Computed values

At the HSE06@PBE level, the (110) surface of zinc-blende AlAs (space group F-43m) (14.1 Å film) shows a theoretical minimum direct band gap of 2.084 eV. Experimentally, bulk AlAs (F-43m) has a smallest direct gap of 3.13 eV (Gamma-Gamma).

According to HSE06@PBE, the (11-20) surface of AgInGe2O6 (space group R-3, no. 148) (5.2 Å thin film) has a theoretical minimum direct band gap of 2.732 eV.